| compound | symmetry | theory | result |
|---|---|---|---|
| Fe2YSr3O9 | P-3m1 | r2SCAN+U | total magnetic moment per atom 0.47 μB per atom |
| ScBi2Na3Te6 | C2/m | r2SCAN+rVV10 | minimum scandium–tellurium bond distance d_min 2.96 angstrom; minimum bismuth–tellurium bond distance d_min 3.12 angstrom; minimum sodium–tellurium bond distance d_min 3.18 angstrom |
| SnRh2Ca8 | C2/m | r²SCAN | mean atomic volume 30.0 Å^3/atom |
| Hf3O | P6322 | r²SCAN | mean atomic volume 17.1 Å^3/atom |
| Cs3SbCl7 | P4/mbm | r2SCAN+rVV10 | normalized first moment of the occupied Cl 3p projected density of states about the VBM -2.61 eV |
| PuMnLiO6 | P-31c | r²SCAN | mean atomic volume 11.6 Å^3/atom |
| AgIn4SnS8 | R3m | r²SCAN | E_f -0.64 eV/atom |
| Au4MgBa2Sb3 | P-4m2 | r2SCAN+rVV10 | barium electric field gradient (Vzz) -3.76 ×10²¹ V/m²; Ba-site field-gradient asymmetry parameter 0.91; modulus of the barium nuclear quadrupole coupling e²Qq/h 21.5 MHz; Ba NQR frequency ν_NQR (highest line) 12.1 MHz; magnesium electric field gradient (Vzz) -0.58 ×10²¹ V/m²; Mg-site field-gradient asymmetry parameter 0.00 |
| PdGeTe | Pca21 | r²SCAN | imaginary dielectric function ε2 (interband only) at 3 eV 23; imaginary dielectric function ε2 (interband only) at 5 eV 6.8 |
| Tl3BS3 | P21/m | r²SCAN | ΔE(VB1–VB2) 0.34 eV |
| C34H24N6O10Zn2 | P-1 | r2SCAN+rVV10 | hole effective mass at 11° from the a axis 30 m_e |
| FeTi3As2 | P-4m2 | r²SCAN | occupation n_4p per As atom 3.9; occupied As 4p band center relative to the Fermi level -4.58 eV |
| PrLi3Sb2 | P-3m1 | r²SCAN | elastic tensor component C11 97.8 GPa; elastic tensor component C12 17.2 GPa; elastic tensor component C13 19.6 GPa; elastic tensor component C33 92.0 GPa; elastic tensor component C44 35.2 GPa; elastic tensor component C14 -17.1 GPa |
| PbSr2BaO5 | Immm | r²SCAN | mean atomic volume 17.1 Å^3/atom |
| CdCu2SiSe2S2 | Fmm2 | r²SCAN | silicon electric field gradient (Vzz) 0.41 ×10²¹ V/m²; Si-site field-gradient asymmetry parameter 0.44; selenium electric field gradient (Vzz) 22.2 ×10²¹ V/m²; Se-site field-gradient asymmetry parameter 0.53; sulfur electric field gradient (Vzz) 9.55 ×10²¹ V/m²; S-site field-gradient asymmetry parameter 0.04 |
| Ni4Zr5P4 | I4/m | r²SCAN | elastic tensor component C11 293 GPa; elastic tensor component C12 109 GPa; elastic tensor component C13 122 GPa; elastic tensor component C33 292 GPa; elastic tensor component C44 113 GPa; elastic tensor component C66 96.3 GPa |